First-principles data

Formula  System  Theory  Remark  Hafnium 4f7/2 ionisation energy referred to the adsorbate-free surface's vacuum level after calibration against a single measured line [eV]
HfO$_2$($\bar{1}$11) (monoclinic, hydroxylated, 2.3 terminal OH nm⁻² + 2.3 bridging OH nm⁻²)  surface Hf atom (bonded to 6 O, and to Cl of the adsorbate; 1.6 Å below the adsorbate-free surface's top heavy atom) beside intact adsorbed SiMe3Cl, adsorbate coverage of 0.76 per nm²  PBEsol ΔSCF on r2SCAN+rVV10 geometries  its lab check passed, but had no case like this; its calibration, in a metal, may not carry over; at best metastable, as a reacted form is lower; less sure for a transition metal in a compound  21.24